{"formula": "GdIrH6", "sg": "R-3m, no. 166", "xc": "r2SCAN shifted to the HSE06 gap", "real part of the refractive index at 589 nm with the electric field perpendicular to c": 2.62, "refractive index n_c at 589 nm": 2.69}
{"formula": "SrTi2O5", "sg": "Cmcm, no. 63", "xc": "r2SCAN shifted to the HSE06 gap", "index of refraction for a-polarized light (589 nm)": 2.23, "refractive index for 589 nm light polarised parallel to the b-axis": 2.23, "refractive index n_c at 589 nm": 2.30}
{"formula": "C5H9Cl4FeN2", "sg": "P2_1, no. 4", "xc": "r2SCAN+rVV10 shifted to the HSE06 gap", "refractive index for 589 nm light polarised parallel to the b-axis": 1.74, "index of refraction at 589 nm for light polarized 38° from the c-axis": 1.74, "n (λ = 589 nm, E at 38° to a)": 1.78}
{"formula": "Sn5(PO4)6", "sg": "R-3", "xc": "r2SCAN shifted to the HSE06 gap", "real part of the refractive index at 589 nm with the electric field perpendicular to c": 1.70, "refractive index n_c at 589 nm": 1.73}
{"formula": "TiGeTe6", "sg": "C2/m, no. 12", "xc": "r2SCAN+rVV10 shifted to the HSE06 gap", "refractive index for 589 nm light polarised parallel to the b-axis": 3.33, "index of refraction at 589 nm for light polarized 14° from the c-axis": 4.62, "n (λ = 589 nm, E at 28° to a)": 4.18}
{"formula": "Na3Fe3(PO4)4", "sg": "C2/c, no. 15", "xc": "r2SCAN+U shifted to the HSE06 gap", "refractive index for 589 nm light polarised parallel to the b-axis": 1.72, "refractive index n_c at 589 nm": 1.73, "index of refraction for a-polarized light (589 nm)": 1.77}
{"formula": "Ba2CeThO6", "sg": "P2_1/c, no. 14", "xc": "r2SCAN shifted to the HSE06 gap + spin-orbit coupling", "index of refraction at 589 nm for light polarized perpendicular to the ab-plane": 2.02, "refractive index for 589 nm light polarised parallel to the b-axis": 2.02, "index of refraction for a-polarized light (589 nm)": 2.04}
{"formula": "Ni5FeO4(BO3)2", "sg": "Pmc2_1, no. 26", "xc": "r2SCAN+U shifted to the HSE06 gap", "index of refraction for a-polarized light (589 nm)": 1.98, "refractive index for 589 nm light polarised parallel to the b-axis": 2.72, "refractive index n_c at 589 nm": 2.17}
{"formula": "CuSbTe2", "sg": "Pnma, no. 62", "xc": "r2SCAN+rVV10 shifted to the HSE06 gap", "index of refraction for a-polarized light (589 nm)": 4.69, "refractive index for 589 nm light polarised parallel to the b-axis": 4.82, "refractive index n_c at 589 nm": 5.15}
{"formula": "Cr2Se2IBr", "sg": "Pmm2", "xc": "r2SCAN+rVV10 shifted to the HSE06 gap", "index of refraction for a-polarized light (589 nm)": 3.27, "refractive index for 589 nm light polarised parallel to the b-axis": 1.94, "refractive index n_c at 589 nm": 2.97}
{"formula": "BaSrCaWO6", "sg": "P-1, no. 2", "xc": "r2SCAN shifted to the HSE06 gap", "refractive index at 589 nm for light polarized at 38° to b": 2.07, "index of refraction at 589 nm for light polarized 20° from the c-axis": 2.08, "n (λ = 589 nm, E at 35° to a)": 2.09}
{"formula": "SrTa2O6", "sg": "P4/mmm", "xc": "r2SCAN shifted to the HSE06 gap", "real part of the refractive index at 589 nm with the electric field perpendicular to c": 2.13, "refractive index n_c at 589 nm": 2.12}
{"formula": "Tl2CuMnBr5", "sg": "Cmc21", "xc": "r2SCAN+U+rVV10 shifted to the HSE06 gap", "index of refraction for a-polarized light (589 nm)": 2.18, "refractive index for 589 nm light polarised parallel to the b-axis": 2.17, "refractive index n_c at 589 nm": 2.14}
{"formula": "Fr2WF6", "sg": "I4/mmm", "xc": "r2SCAN+U shifted to the HSE06 gap", "real part of the refractive index at 589 nm with the electric field perpendicular to c": 1.58, "refractive index n_c at 589 nm": 1.57}
{"formula": "C17H18N2S2", "sg": "P-1, no. 2", "xc": "r2SCAN+rVV10 shifted to the HSE06 gap", "n (λ = 589 nm, E at 32° to a)": 1.69, "refractive index at 589 nm for light polarized at 38° to b": 1.91, "index of refraction at 589 nm for light polarized 28° from the c-axis": 2.04}
{"formula": "Ba3PtSe2", "sg": "Immm, no. 71", "xc": "r2SCAN+rVV10 shifted to the HSE06 gap", "index of refraction for a-polarized light (589 nm)": 2.81, "refractive index for 589 nm light polarised parallel to the b-axis": 2.90, "refractive index n_c at 589 nm": 2.86}
{"formula": "NbF5", "sg": "Pmc2_1, no. 26", "xc": "r2SCAN+rVV10 shifted to the HSE06 gap", "index of refraction for a-polarized light (589 nm)": 1.53, "refractive index for 589 nm light polarised parallel to the b-axis": 1.53, "refractive index n_c at 589 nm": 1.54}
{"formula": "K3Eu(PO4)2", "sg": "P2_1/m, no. 11", "xc": "r2SCAN shifted to the HSE06 gap", "n (λ = 589 nm, E at 21° to a)": 1.66, "refractive index for 589 nm light polarised parallel to the b-axis": 1.67, "index of refraction at 589 nm for light polarized 20° from the c-axis": 1.76}
{"formula": "SrDy2O4", "sg": "Pnma, no. 62", "xc": "r2SCAN shifted to the HSE06 gap", "index of refraction for a-polarized light (589 nm)": 1.93, "refractive index for 589 nm light polarised parallel to the b-axis": 1.97, "refractive index n_c at 589 nm": 1.95}
{"formula": "Rb3PaSe4", "sg": "Cmmm, no. 65", "xc": "r2SCAN+rVV10 shifted to the HSE06 gap", "index of refraction for a-polarized light (589 nm)": 2.14, "refractive index for 589 nm light polarised parallel to the b-axis": 2.43, "refractive index n_c at 589 nm": 2.41}
{"formula": "AgCu6VMo5O24", "sg": "P1, no. 1", "xc": "r2SCAN shifted to the HSE06 gap", "index of refraction at 589 nm for light polarized 47° from the c-axis": 2.18, "n (λ = 589 nm, E at 42° to a)": 2.30, "refractive index at 589 nm for light polarized at 28° to b": 2.35}
{"formula": "Ca(VO)2(PO4)2·4H2O", "sg": "P1, no. 1", "xc": "r2SCAN+U shifted to the HSE06 gap", "n (λ = 589 nm, E at 29° to a)": 1.68, "refractive index at 589 nm for light polarized at 29° to b": 1.68, "589 nm index of refraction with vibration direction nearly normal to (001)": 1.82}
{"formula": "Np2O2S", "sg": "P-3m1, no. 164", "xc": "r2SCAN shifted to the HSE06 gap", "real part of the refractive index at 589 nm with the electric field perpendicular to c": 3.68, "refractive index n_c at 589 nm": 3.36}
{"formula": "Li8Fe4O11", "sg": "P1, no. 1", "xc": "r2SCAN+U shifted to the HSE06 gap", "index of refraction at 589 nm for light polarized 21° from the c-axis": 2.26, "n (λ = 589 nm, E at 16° to a)": 2.43, "refractive index at 589 nm for light polarized at 38° to b": 2.57}
{"formula": "K2BeSnCl6", "sg": "R3", "xc": "r2SCAN+rVV10 shifted to the HSE06 gap", "real part of the refractive index at 589 nm with the electric field perpendicular to c": 1.72, "refractive index n_c at 589 nm": 1.67}
{"formula": "KCu2MnCl8", "sg": "P-1, no. 2", "xc": "r2SCAN+U+rVV10 shifted to the HSE06 gap", "n (λ = 589 nm, E at 26° to a)": 1.84, "refractive index at 589 nm for light polarized at 28° to b": 2.16, "index of refraction at 589 nm for light polarized 58° from the c-axis": 2.42}
{"formula": "CaBi4S7", "sg": "Cm, no. 8", "xc": "r2SCAN shifted to the HSE06 gap + spin-orbit coupling", "index of refraction at 589 nm for light polarized 7° from the c-axis": 3.87, "n (λ = 589 nm, E nearly ⊥ bc)": 4.08, "refractive index for 589 nm light polarised parallel to the b-axis": 4.31}
{"formula": "Na3Dy3HfS8", "sg": "R-3m, no. 166", "xc": "r2SCAN shifted to the HSE06 gap", "real part of the refractive index at 589 nm with the electric field perpendicular to c": 2.47, "refractive index n_c at 589 nm": 2.25}
{"formula": "C13H11N3O3S", "sg": "C2", "xc": "r2SCAN+rVV10 shifted to the HSE06 gap", "n (λ = 589 nm, E at 30° to a)": 1.80, "index of refraction at 589 nm for light polarized 40° from the c-axis": 2.19, "refractive index for 589 nm light polarised parallel to the b-axis": 2.46}
{"formula": "NaCuMgSe2", "sg": "P2/c, no. 13", "xc": "r2SCAN shifted to the HSE06 gap", "n (λ = 589 nm, E at 38° to a)": 2.31, "index of refraction at 589 nm for light polarized 49° from the c-axis": 2.33, "refractive index for 589 nm light polarised parallel to the b-axis": 2.36}
{"formula": "ClO2F", "sg": "Cc, no. 9", "xc": "r2SCAN+rVV10 shifted to the HSE06 gap", "index of refraction at 589 nm for light polarized perpendicular to the ab-plane": 1.46, "index of refraction for a-polarized light (589 nm)": 1.75, "refractive index for 589 nm light polarised parallel to the b-axis": 1.79}
{"formula": "Ba2Ge5N8", "sg": "Pmn2_1, no. 31", "xc": "r2SCAN shifted to the HSE06 gap", "index of refraction for a-polarized light (589 nm)": 2.23, "refractive index for 589 nm light polarised parallel to the b-axis": 2.28, "refractive index n_c at 589 nm": 2.24}